Formula & Symmetry & Case & Functional & Result \\
\hline
3R-MoS$_2$ & R3m & erbium on the molybdenum site & r²SCAN+rVV10 & Bader charge of the Er atom in charge state -1 1.67 e; Bader charge of the Er atom in charge state -2 1.65 e; Bader charge of the Er atom in charge state -3 1.62 e \\
monoclinic BiSbTe$_3$ & P2/m & erbium on the bismuth site, an ordered alloy & r²SCAN+rVV10 & Bader charge of the Er atom in charge state 0 1.75 e \\